{"formula": "MgBeSi2As4", "sg": "I-4", "xc": "AFQMC on cohesion (against r²SCAN)", "correction by AFQMC to the cohesive energy [eV per atom]": 0.01}
{"formula": "BiClO2Sr", "sg": "Cmcm", "xc": "AFQMC on cohesion (against r²SCAN)", "correction by AFQMC to the cohesive energy [eV per atom]": 0.02}
{"formula": "silicon phosphide", "sg": "R3m", "xc": "AFQMC on cohesion (against r²SCAN)", "correction by AFQMC to the cohesive energy [eV per atom]": 0.11}
{"formula": "AlCu2GaSe4", "sg": "I-4", "xc": "AFQMC on cohesion (against r²SCAN)", "correction by AFQMC to the cohesive energy [eV per atom]": 0.05}
{"formula": "Mg4TeSe2S", "sg": "P-4m2", "xc": "AFQMC on cohesion (against r²SCAN)", "correction by AFQMC to the cohesive energy [eV per atom]": 0.00}
{"formula": "AlNO2Zn2", "sg": "Cmc2_1", "xc": "AFQMC on cohesion (against r²SCAN)", "correction by AFQMC to the cohesive energy [eV per atom]": 0.00}
{"formula": "Al5LiS8", "sg": "P-42m", "xc": "AFQMC on cohesion (against r²SCAN)", "correction by AFQMC to the cohesive energy [eV per atom]": 0.09}
{"formula": "BeP4Si2Zn", "sg": "I-4", "xc": "AFQMC on cohesion (against r²SCAN)", "correction by AFQMC to the cohesive energy [eV per atom]": 0.04}
{"formula": "BaMgF4", "sg": "Cmc21", "xc": "AFQMC on cohesion (against r²SCAN)", "correction by AFQMC to the cohesive energy [eV per atom]": -0.06}
{"formula": "K2NiF4-type strontium orthotitanate", "xc": "AFQMC on cohesion (against r²SCAN+rVV10)", "correction by AFQMC to the cohesive energy [eV per atom]": -0.31}
{"formula": "AsCsMg", "sg": "P4/nmm", "xc": "AFQMC on cohesion (against r²SCAN+rVV10)", "correction by AFQMC to the cohesive energy [eV per atom]": -0.16}
{"formula": "magnesium orthogermanate", "sg": "P-3m1", "xc": "AFQMC on cohesion (against r²SCAN)", "correction by AFQMC to the cohesive energy [eV per atom]": 0.00}